DFT results

When orthorhombic Ca₃In₂As₄ (#58) ((010)-plane biaxial strain: -1.5%) is calculated with MACE-MPA-0 (machine-learned potential), the E(ε) − E(0) is 3.436 meV per atom and the avg. in-plane stress (+ = tension) is -1.420 GPa.
We ran r2SCAN on 1T-CrTe₂ (#164) and found that its density of electronic states g(E) within roughly 0.2 eV on either side of the Fermi level is 0.452 states/eV per atom, its average band velocity magnitude at EF is 5.992 10⁵ m/s, its spin polarization ratio near the Fermi energy is 27.59 % and its maximum site-projected spin moment is 2.888 μ_B.
We ran CHGNet 0.3.0 (machine-learned potential) on fluorite-type NiSi₂ (+3% (111) biaxial strain, out-of-plane dimension fixed) and found that its E(ε) − E(0) is 12.28 meV per atom and its avg. in-plane stress (+ = tension) is 6.441 GPa.
When trigonal CuInB₂C₂ (#164) is calculated with PBEsol, the atomic volume is 10.1 Å^3/atom.
We ran PBEsol on thortveitite-type Ca2As2O7 (C2/m) and found that its atomic volume is 14.3 Å^3/atom.
We ran r2SCAN on a 2D sheet of WMoTe₄ (biaxial in-plane strain ε = -0.8%) and found that its lowest optical-branch frequency at the BZ center (negative for an imaginary mode) is 75.51 cm^-1.
When Sn3GeSi2N8 (Pm) is calculated with PBE0@PBE, the computed lowest direct bandgap is 3.180 eV.
When rhombohedral InAlNSb (#160) (at 4 gigapascals) is calculated with LDA (remark: doubtful), the average band velocity magnitude at EF is 5.251 10⁵ m/s.
In experiments on ZnF2 (P42/mnm), the formation enthalpy is -764.4 kJ/mol (298 K, fluorine bomb calorimetry). We ran SevenNet-0 (machine-learned potential) on alpha-PbO2-type ZnF₂ and found that its formation enthalpy is -2.27 eV atom⁻¹.
We ran LDA on tetragonal MgSnO₂ (#99) and found that its computed band gap Eg is 1.44 eV.
When monoclinic SnSiO₄ (#4) is calculated with r2SCAN0, the computed lowest direct bandgap is 6.138 eV.
When Ge3Sn (P-3m1) (+0.8% biaxial strain in the (0001) plane) is calculated with PBE0 (remark: doubtful: the step to a band edge, which was taken from another method's bands, may not hold here), the computed band gap Eg is 0.61 eV.
When monoclinic Mg₂ZnCl₆ (#12) ((001)-plane biaxial strain: +1%) is calculated with HSE06@PBE, the computed lowest direct bandgap is 6.045 eV.
When HfZrO4 (P-4m2) (+2.4% uniaxial strain along [001]) is calculated with HSE06@PBE, the computed band gap Eg is 6.38 eV.
When LiH2N (P-421m) is calculated with PBE+D3(BJ), the energy per atom referenced to the I4̄ structure is 15.89 meV per atom.
We ran vdW-DF-C09 on α-Ti ((0001)-plane biaxial strain: -1.6%) and found that its density of electronic states g(E) within roughly 0.2 eV on either side of the Fermi level is 1.033 states/eV per atom, its average band velocity magnitude at EF is 2.805 10⁵ m/s, its E(ε) − E(0) is 6.296 meV per atom and its avg. in-plane stress (+ = tension) is -3.820 GPa.